Simulation summary

We ran r2SCAN on YSc2Pt3 [#123] (remark: metallic, and in good metals electrons carry most of the heat) and found that its K/μ is 3.20, its longitudinal acoustic velocity is 4.19 km s⁻¹, its transverse speed of sound is 1.97 km s⁻¹, its mean sound velocity vm is 2.21 km s⁻¹, its Debye temp. is 248 K and its minimal lattice thermal conductivity (k_min) is 0.64 W/mK. We ran r2SCAN on Sc5Rh4In [#123] (remark: metallic, and in good metals electrons carry most of the heat) and found that its K/μ is 3.44, its longitudinal acoustic velocity is 4.30 km s⁻¹, its transverse speed of sound is 1.97 km s⁻¹, its mean sound velocity vm is 2.22 km s⁻¹, its Debye temp. is 253 K and its minimal lattice thermal conductivity (k_min) is 0.67 W/mK.